DFT (PBEsol) predicts that orthorhombic Ba4Pt2ZnCuSb4 (#44) (remark: doubtful: the cell and its end members may not have kept one structure) has an energy of mixing from Ba2PtCuSb2 and Ba2PtZnSb2 in the P-6m2 structure of -25.51 meV/atom.